Calculated properties

* N vacancy plus O close to the interface between Si$_{3}$N$_{4}$ and a polar face of GaN, 1.5 Å deep in a-Si$_{3}$N$_{4}$ on Ga-face GaN (0001), interface 1: DFT-r2SCAN (remark: one site in one model; shallow levels aren't counted; the defect moves or rebonds away from this site) charge state with minimum formation energy at the GaN VBM 1 e, stable charge state at the CBM of GaN -1 e